Calculated properties

crystal; system; functional; remark; binding energy of the reactant to the surface (negative if bound) [eV]; E(separated products) − E(separated reactants) [eV]; pre-desorption reaction energy E_rxn (vs. separated reactants) [eV]; gaseous product desorption energy [eV]
α-cristobalite SiO₂(101) with a single-silanol density of 4.9 nm⁻²; "reaction O-SiHCl2* + H2O2 → O-SiHCl(OOH)* + HCl (co-reactant's ligand exchange; following O-H* + SiHCl3 → O-SiHCl2* + HCl; the grafted Si is bonded to one O of the surface), 1.63 nm² supercell"; HSE06-D3(BJ)//r2SCAN+rVV10 with a CCSD(T) cluster correction; not checked against measurements; -0.59; -0.18; -0.48; 0.30